GaSbTe (space group R$\bar{3}$m) was studied in r²SCAN+rVV10, where its bulk modulus equals 23 GPa. Within r²SCAN+U, copper cadmium osmium oxide (CuCd$_3$Os$_4$O$_{14}$) (space group C2) is found to have a formation energy of -1.25 eV/atom.